* 3R-CS₂Ta₂ (R3̄m, no. 166): r²SCAN+rVV10 distance between the nearest tantalum and carbon atoms 2.23 Å, distance between the nearest tantalum and sulfur atoms 2.48 Å
* AsCs₂Se₆U (P3̄m1, no. 164): r²SCAN+rVV10 distance between the nearest arsenic and selenium atoms 2.65 Å, distance between the nearest uranium and selenium atoms 2.69 Å, distance between the nearest cesium and selenium atoms 3.75 Å
* β-B₃ErH₁₂: r2SCAN distance between the nearest boron and hydrogen atoms 1.22 Å, distance between the nearest erbium and hydrogen atoms 2.28 Å
* Hf₂PdSi₂ (C2/m, no. 12): r2SCAN closest Si–Si contact distance 2.33 Å, distance between the nearest palladium and silicon atoms 2.39 Å, distance between the nearest hafnium and silicon atoms 2.70 Å
* C₃₈H₁₂F₁₀N₄ (P1̄, no. 2): r²SCAN+rVV10 distance between the nearest carbon and hydrogen atoms 1.07 Å, distance between the nearest carbon and nitrogen atoms 1.31 Å, distance between the nearest carbon and fluorine atoms 1.33 Å, closest C–C contact distance 1.35 Å
* BiSe₂ (C2/m, no. 12): r²SCAN+rVV10 closest Se–Se contact distance 2.33 Å, distance between the nearest bismuth and selenium atoms 2.88 Å
* BaCu₂F₇ (C2/c, no. 15): r2SCAN distance between the nearest copper and fluorine atoms 1.84 Å, distance between the nearest barium and fluorine atoms 2.68 Å
* Al₃CaZn (I4mm, no. 107): r2SCAN distance between the nearest zinc and aluminum atoms 2.49 Å, distance between the nearest calcium and zinc atoms 3.19 Å
* NiPtTaTi (P4mm, no. 99): r2SCAN distance between the nearest tantalum and nickel atoms 2.56 Å, distance between the nearest titanium and platinum atoms 2.63 Å
* La8InGa2 (C2/m): r2SCAN distance between the nearest lanthanum and gallium atoms 3.11 Å, closest La–La contact distance 3.23 Å, distance between the nearest lanthanum and indium atoms 3.42 Å
* C₁₂H₁₂Ag₂N₈Zn (P4̄2₁c, no. 114): r²SCAN+rVV10 distance between the nearest carbon and hydrogen atoms 1.08 Å, distance between the nearest carbon and nitrogen atoms 1.34 Å, distance between the nearest zinc and nitrogen atoms 1.97 Å, distance between the nearest silver and nitrogen atoms 2.07 Å
* N₂RuSr₂ (C2/m, no. 12): r2SCAN distance between the nearest ruthenium and nitrogen atoms 1.93 Å, distance between the nearest strontium and nitrogen atoms 2.52 Å
* Rh2AuGa2 (P4/mbm): r2SCAN distance between the nearest rhodium and gallium atoms 2.52 Å, distance between the nearest gold and gallium atoms 2.74 Å
* double perovskite FeNbO₆Sr₂ (I4/m, no. 87): r²SCAN+U distance between the nearest niobium and oxygen atoms 1.98 Å, distance between the nearest iron and oxygen atoms 2.02 Å, distance between the nearest strontium and oxygen atoms 2.62 Å
* C₁₈H₂₂N₈O₂S₂ (P1̄, no. 2): r²SCAN+rVV10 distance between the nearest carbon and hydrogen atoms 1.08 Å, distance between the nearest carbon and oxygen atoms 1.22 Å, distance between the nearest carbon and nitrogen atoms 1.31 Å, closest C–C contact distance 1.40 Å, distance between the nearest carbon and sulfur atoms 1.75 Å
* BaGa₆Y₂ (P6/mmm, no. 191): r2SCAN closest Ga–Ga contact distance 2.39 Å, distance between the nearest yttrium and gallium atoms 3.30 Å, distance between the nearest barium and gallium atoms 3.34 Å